Task: estimate the HISS result for a nitrogen–sulfur defect pair (N_i–S_Si) in diamond cubic Si (total magnetic moment 0 μB for q = +1 and 1 μB for q = 0) (remark: depends on the cell's size; such values missed their lab check).
Answer: emission width at 0 K (hole capture at charge 0) 0.07 eV

Q: What does DD-r2SCAN give for nitrogen at an interstitial site (N_i) in ZnGaInO4 in P2/m (ordered-cation model, N↑ − N↓ equivalent to 2 μB at q = +1 and 1 μB at q = 0, q = +1 not in its lowest-energy configuration but a metastable one) (remark: one charge is never the lowest (negative U); such values missed their lab check)?
A: The emission width at 0 K (hole capture at charge 0) is 0.51 eV.

Task: estimate the DFT-r2SCAN result for a bromine-on-oxygen substitution (Br_O) in sapphire (Al2O3) (total magnetic moment 0 μB for q = +5 and 1 μB for q = +4) (remark: it has rearranged away from the named sites; one charge is never the lowest (negative U); an unsure charge correction; such values missed their lab check).
Answer: emission width at 0 K (electron capture at charge +5) 0.70 eV

Q: What does DFT-HSE06 give for a silicon–nitrogen divacancy (V_Si–V_N) in beta-Si3N4 (at the N site with 3 Si neighbors (average distance 1.73 Å), spin moment 3 μB in the +2 charge state and 2 μB in the +1 charge state) (remark: the same atoms are lower as another defect; the spin is unsure; such values missed their lab check)?
A: The emission width at 0 K (electron capture at charge +2) is 0.48 eV.

Q: What does HISS give for rhodium at an interstitial site (Rh_i) in monoclinic HfO2 in P21/c (total magnetic moment 1 μB for q = +4 and 0 μB for q = +3) (remark: an unsure charge correction; such values missed their lab check)?
A: The emission width at 0 K (electron capture at charge +4) is 0.52 eV.

Q: What does DFT-r2SCAN give for a calcium-on-silicon substitution (Ca_Si) in 4H-SiC (Si_k site, net magnetic moment 1 μB when the charge is -1 and 0 μB when it is -2) (remark: such values missed their lab check)?
A: The emission width at 0 K (electron capture at charge -1) is 0.38 eV and the emission width at 0 K (hole capture at charge -2) is 0.28 eV.

Task: estimate the HISS result for antisite nitrogen on the gallium sublattice (N_Ga) in wurtzite GaN (total magnetic moment 1 μB for q = +3 and 0 μB for q = +2) (remark: such values missed their lab check).
Answer: emission width at 0 K (electron capture at charge +3) 0.45 eV

Task: estimate the DFT-r2SCAN result for Os on C's site in C in Fd-3m (net spin 1 μB at charge +1 and 0 μB at charge 0) (remark: one charge would lose its carrier to a band; such values missed their lab check).
Answer: emission width at 0 K (electron capture at charge +1) 0.17 eV

Q: What does HISS give for a phosphorus-on-oxygen substitution (P_O) in α-quartz SiO2 (total magnetic moment 2 μB for q = +1 and 1 μB for q = 0) (remark: the spin is unsure; such values missed their lab check)?
A: The emission width at 0 K (electron capture at charge +1) is 0.64 eV and the emission width at 0 K (hole capture at charge 0) is 0.62 eV.

Task: estimate the DD-r2SCAN result for a mercury-on-silicon substitution (Hg_Si) in zinc blende SiGe (ordered alloy, total magnetic moment 1 μB for q = -1 and 0 μB for q = -2) (remark: such values missed their lab check).
Answer: emission width at 0 K (electron capture at charge -1) 0.11 eV and emission width at 0 K (hole capture at charge -2) 0.05 eV

Task: estimate the DFT-HSE06 result for an oxygen divacancy (V_O–V_O) in monoclinic Ga2O3 (at O sites with 3 Ga neighbors (average 1.91 Å) and 4 Ga neighbors (average 2.01 Å), spin moment 1 μB in the +3 charge state and 0 μB in the +2 charge state, with the +2 charge state in a metastable structure) (remark: one charge is never the lowest (negative U); the pair isn't bound at some charges; such values missed their lab check).
Answer: emission width at 0 K (electron capture at charge +3) 0.45 eV

Q: What does DD-r2SCAN give for a vacancy–beryllium defect pair (V_Al–Be_Al) in wurtzite AlN (total magnetic moment 2 μB for q = +2 and 1 μB for q = +1) (remark: the same atoms are lower as another defect; such values missed their lab check)?
A: The emission width at 0 K (electron capture at charge +2) is 0.54 eV.